Calculated properties

r²SCAN-L gives MgAl3Sc2Cd2 in Immm (remark: doubtful: the cell and its end members may not have kept one structure) a Mg2ScCd–Al2ScCd mixing energy (I4/mmm endmembers as reference) of 13.78 meV/atom. PET-OMat-S (machine-learned potential) gives the (010) face of ScTa2Ru in No. 71 (d_slab = 9.0 Å) an E_surf of 2.01 J m⁻². PET-OMat-S+D3(BJ) (machine-learned potential) gives a neutral Hg-on-Cu antisite in AgCuHgSnTe4 in I-4 (32-atom cell, from the pure elements) an E_f of 0.23 eV. r2SCAN gives Hf3ZrSi8 in Cm a V/N of 16.3 Å^3/atom.